Computed values

crystal; symmetry; system; theory; remark; result
Zr substituting for one N atom 0.8 Å below the N-terminated (10-11) surface of TaN in the ε phase; -; Zr moves off-site on relaxation; RPBE on rescaled rev-vdW-DF2 geometries; "the same calculation in rev-vdW-DF2 missed its lab check on pure metals; reference state: metastable, as a structure with a displaced host atom lies over 1 eV lower"; E_segr from a like site at 4.8 Å depth to this site (negative if exothermic) -8.46 eV
hexagonal CdSe (cadmium selenide); P6_3mc; substitutional Sb solute on the Se site at the (0001) deformation fault (I2), net charge -1 e; PBEsol on rescaled r2SCAN geometries (VASP); "not checked against measurements; uncertain by about 0.01 eV from the potential step across the fault"; "dopant segregation energy at the site closest to the fault plane, taken from the side of the polar fault with the lower dopant energy, negative values meaning segregation is favored 0.007 eV; dopant segregation energy at the most favorable site near the fault, taken from the side of the polar fault with the lower dopant energy, negative values meaning segregation is favored -0.006 eV"
hexagonal Hf (hafnium); P6_3/mmc; substitutional Pb solute on the Hf site at the (0001) deformation fault (I2); r2SCAN; not checked against measurements; E_seg at the site nearest the fault plane, negative for binding -0.557 eV
hexagonal SiC (silicon carbide); P6_3mc; one O atom in place of Si at a (4,4) stacking fault (quadruple Shockley type) on the (0001) plane, 4H, Zhdanov sequence towards the Si face, q = 0; HSE06 on r2SCAN geometries (VASP); not checked against measurements; segregation energy at the site closest to the fault plane (relative to the bulk hexagonal site, negative if bound) -0.008 eV
cubic Ta (tantalum metal); Im-3m; iron on the tantalum sublattice at the γus configuration for (110) slip by 1/2[1-11]; RPBE on r2SCAN geometries; "not checked against measurements; this method finds another magnetic state"; E_seg at the site nearest the fault plane, negative for binding 0.044 eV
cubic HfN (hafnium mononitride); Fm-3m; silicon on a nitrogen site at a coherent twin boundary on (111) passing through the cation plane; r2SCAN; "not checked against measurements; the reference site may not be converged"; "E_seg at the site nearest the fault plane, negative for binding -0.366 eV; Δγ per 1% of sites (dilute random solution estimate) -1.1 mJ/m²"
substitutional Ag on a top-layer Si site of the Mo/Si-terminated tetragonal MoSi2(110) surface; -; -; rev-vdW-DF2; "this method missed its lab check on pure metals; reference state: run without spin, though it may be magnetic"; E_segr from a like site at 4.5 Å depth to this site (negative if exothermic) -2.39 eV
Mg in place of one Sc atom in the top plane of the Sc-terminated ScSi(010) surface; -; axes c < a < b; rev-vdW-DF2; "this method missed its lab check on pure metals; reference state: run without spin, though it may be magnetic"; E_segr from a like site at 4.8 Å depth to this site (negative if exothermic) -0.56 eV